| crystal | space group | case | theory | remark | result |
|---|---|---|---|---|---|
| Pt4Co4Ga | I4/mmm | - | DFT (PBEsol) | - | mean atomic volume 13.0 Å^3/atom |
| cubic NiAu intermetallic | No. 221 | - | r2SCAN meta-GGA | - | electronic density of states near the Fermi level (within about 0.2 eV) 1.241 states/eV per atom; average v$_F$ 2.536 10⁵ m/s |
| cubic ordered Zr$_{0.75}$Ti$_{0.25}$O$_2$ | No. 215 | under biaxial strain of -1.2% in the (001) plane | DFT (PBEsol) | - | mean atomic volume 10.6 Å^3/atom |
| hexagonal CoCuBi$_3$ intermetallic | No. 186 | - | vdW-DF-C09 | - | electronic density of states near the Fermi level (within about 0.2 eV) 0.802 states/eV per atom |
| CdMn2GeO6 | R3 | on the lattice of MgMn2GeO6 | DFT (PBEsol) | - | net magnetization 0.20 μB per atom |
| hexagonal RbPbBi intermetallic | No. 186 | - | N12 | - | elastic stiffness c33 21.52 GPa; elastic stiffness c44 9.56 GPa; ν$_H$ 0.272; polycrystalline longitudinal sound velocity 2.052 km/s; polycrystalline transverse sound velocity 1.148 km/s; Debye temperature from elastic constants 108.3 K |
| monoclinic Ga$_2$AlPSe$_3$ | No. 8 | - | GW (G0W0@r2SCAN) | - | computed direct band gap 1.975 eV |
| MgHg2Be2Te5 | I-4m2 | - | PET-OMat-S (machine-learned potential) | - | wavenumber of the lowest-lying optical phonon at the Brillouin zone centre (negative if imaginary) 22.29 cm⁻¹ |
| layered perovskite strontium pyroniobate | No. 36 | - | r2SCAN meta-GGA | - | m$_e$* 1.07 m_0 |
| trigonal Ga$_2$Al$_2$NP$_3$ | No. 156 | +1.5% [0001] uniaxial strain | B3PW91 | - | computed direct band gap 1.219 eV |
| monoclinic SnVS$_3$Se | No. 6 | - | PBEsol+DMFT | - | maximum long-time d-shell magnetic moment in the paramagnetic phase 0.911 μB; largest instantaneous d-shell magnetic moment 1.931 μB; mass enhancement m*/m 1.764 |
| orthorhombic SnPbGe$_4$Si$_{10}$ | No. 38 | under biaxial strain of +1.5% in the (010) plane | HSE06 hybrid DFT | - | computed direct band gap 0.900 eV |
| trigonal hafnium tantalum tin telluride HfTaSnTe$_6$ | No. 156 | -3% [1$\bar{1}$00] uniaxial strain | r2SCAN+D3(BJ) | - | electronic density of states near the Fermi level (within about 0.2 eV) 0.440 states/eV per atom; strain energy 5.965 meV per atom; applied uniaxial stress (σ > 0 for tension) -2.142 GPa |
| Lu2Pd3ZnSi4 | P-4m2 | - | DFT (PBEsol) | - | bulk modulus B$_0$ 138 GPa |
| tetragonal potassium iron sulfide KFe$_2$S$_2$ | No. 139 | - | DFT (PBEsol) | - | formation energy -0.79 eV atom⁻¹ |
| PdPt3Se8 | R-3 | +2.4% biaxial strain in the (0001) plane, other dimensions held | v2-sregTM | - | computed E$_g$ 0.00 eV |
| rhombohedral In$_5$Al$_3$N$_4$Sb$_4$ | No. 160 | - | PET-OMAD-S (machine-learned potential) | - | mean atomic volume 20.3 Å^3/atom |
| tetragonal strontium silver sulfide SrAg$_2$S$_2$ | No. 141 | +0.75% [100] uniaxial strain | HSE06 hybrid DFT | - | m$_e$* 0.28 m_0 |
| orthorhombic barium zinc sulfide Ba$_2$ZnS$_3$ | No. 62 | biaxially strained by +1.6% in the (001) plane, cell otherwise fixed | DFT (PBEsol) | - | m$_e$* 0.57 m_0 |
| monoclinic CdSbO$_2$F | No. 11 | -1% [010] uniaxial strain | HSE06+D3 | - | m$_e$* 1.22 m_0 |
| tetragonal scandium chromium oxide ScCrO$_4$ | No. 141 | relaxed from the Fddd structure | DFT-LDA | - | electronic density of states near the Fermi level (within about 0.4 eV) 0.418 states/eV per atom; spin polarization around the Fermi energy 83.13 %; maximum site-projected spin moment 0.820 μB; energy per atom referenced to the I41/amd structure 0.000 meV per atom |
| monoclinic RbTaP$_2$O$_8$ | No. 12 | - | HSE06 hybrid DFT | - | a-axis length 8.770 Å; unit cell dimension b 5.219 Å; unit cell dimension c 8.593 Å; density ρ 3.856 g/cm3; nearest-neighbor distance averaged over all atoms 1.682 Å; conventional unit-cell parameter β 92.32 deg |
| tetragonal ZrTa$_2$Fe$_3$ intermetallic | No. 123 | under biaxial strain of +2.4% in the (001) plane | DFT (PBEsol) | - | a-axis length 3.115 Å; unit cell dimension c 9.080 Å; density ρ 11.70 g/cm3; nearest-neighbor distance averaged over all atoms 2.642 Å; minimum first-shell coordination distance d$_{min}$ of Fe 2.611 Å; distance from iron to the furthest atom in its first coordination sphere 3.115 Å |
| trigonal Ba$_2$PbScTi$_2$O$_9$ | No. 164 | - | DFT-LDA | - | wavenumber of the lowest-lying optical phonon at the Brillouin zone centre (negative if imaginary) -56.39 cm⁻¹ |
| cubic Ni$_7$Mg intermetallic | No. 225 | under biaxial strain of +1% in the (001) plane | DFT (PBEsol) | - | density ρ 8.230 g/cm3; nearest-neighbor distance averaged over all atoms 2.485 Å; minimum first-shell coordination distance d$_{min}$ of Ni 2.485 Å; distance from nickel to the furthest atom in its first coordination sphere 2.513 Å; (001) out-of-plane strain -1.249 % |
| monoclinic TaW$_3$S$_5$Se$_3$ | No. 8 | under biaxial strain of +2% in the (100) plane | GFN1-xTB (tight binding) | - | electronic density of states near the Fermi level (within about 0.4 eV) 0.416 states/eV per atom |
| La4SbP2S | P2/m | - | HSE06 hybrid DFT | - | formation energy -1.88 eV atom⁻¹ |
| orthorhombic C$_4$H$_{16}$Cl$_6$N$_2$Pt | No. 71 | 2 GPa | rVV10 | doubtful | m$_h$* (harmonic average over directions) 3.988 m_0 |
| orthorhombic cobalt digermanide | No. 64 | - | r2SCAN meta-GGA | - | distance from cobalt to the furthest atom in its first coordination sphere 2.525 Å |
| Ta2Pt9Ni | P4/mmm | - | DFT (PBEsol) | - | wavenumber of the lowest-lying optical phonon at the Brillouin zone centre (negative if imaginary) 62.14 cm⁻¹ |
| Pb2NbO4 | I4/mmm | - | BEEF-vdW | - | electronic density of states near the Fermi level (within about 0.2 eV) 0.427 states/eV per atom |
| orthorhombic Zr$_2$NbCo$_2$ intermetallic | No. 71 | - | BEEF-vdW | - | mean atomic volume 17.1 Å^3/atom |